{"formula": "Hf4SnPtS12", "case": "two-dimensional (2D) nanosheet", "xc": "SCAN", "electron affinity χ [eV]": 4.97}
{"formula": "CrCl3", "case": "two-dimensional (2D) nanosheet, ε_biax = +1.5% in plane", "xc": "LDA", "electron affinity χ [eV]": 5.08}
{"formula": "ordered MoS1.5Se0.5", "case": "two-dimensional (2D) nanosheet", "xc": "PBE", "remark": "doubtful", "electron affinity χ [eV]": 4.40}
{"formula": "MgSnS2", "case": "two-dimensional (2D) nanosheet, uniaxial strain of +4% parallel to the shortest primitive vector, no Poisson relaxation", "xc": "PBE", "remark": "doubtful", "electron affinity χ [eV]": 4.82}
{"formula": "MoS2", "case": "two-dimensional (2D) nanosheet", "xc": "PBE+SOC", "electron affinity χ [eV]": 4.32}
{"formula": "ordered GeS0.5Se0.5", "case": "two-dimensional (2D) nanosheet, ε_biax = +2% in plane", "xc": "WC", "electron affinity χ [eV]": 3.51}
{"formula": "Sn2SeS3", "case": "sheet, +3% biaxial strain in its plane", "xc": "r2SCAN", "electron affinity χ [eV]": 5.46}
{"formula": "Sn2Ge2P2IBr", "case": "two-dimensional (2D) nanosheet, ε_biax = +0.75% in plane", "xc": "HSE06", "remark": "doubtful: the k-points may have missed a band edge, or a crossing of bands", "electron affinity χ [eV]": 4.07}
{"formula": "BiSbSeTe2", "case": "sheet", "xc": "PBE", "electron affinity χ [eV]": 4.49}
{"formula": "Sn3ICl5", "case": "two-dimensional (2D) nanosheet", "xc": "RPBE", "remark": "doubtful", "electron affinity χ [eV]": 3.91}
{"formula": "CuTe2Br", "case": "two-dimensional (2D) nanosheet, in the CuTe2Cl lattice", "xc": "LAK", "electron affinity χ [eV]": 3.98}
{"formula": "LaLuGeI2", "case": "sheet, -1.2% biaxial strain in its plane", "xc": "PBEsol", "remark": "doubtful", "electron affinity χ [eV]": 4.36}
{"formula": "HfSn2S4Se2", "case": "two-dimensional (2D) nanosheet, ε_biax = +2.4% in plane", "xc": "PBEsol", "remark": "doubtful", "electron affinity χ [eV]": 5.90}
{"formula": "HfS2", "case": "sheet", "xc": "HSE06", "electron affinity χ [eV]": 4.87}
{"formula": "GeSb2SeTe3", "case": "two-dimensional (2D) nanosheet, ε_biax = -1.5% in plane", "xc": "r2SCAN", "remark": "doubtful", "electron affinity χ [eV]": 4.31}
{"formula": "HfSn2S6", "case": "two-dimensional (2D) nanosheet", "xc": "LAK", "electron affinity χ [eV]": 5.49}